Simulation summary

Crystal	Space group	Functional	Resistivity × MFP, worst axis [×10⁻¹⁶ Ω m²]
intermetallic Hf₃Ti	No. 194	DFT-r2SCAN	15.2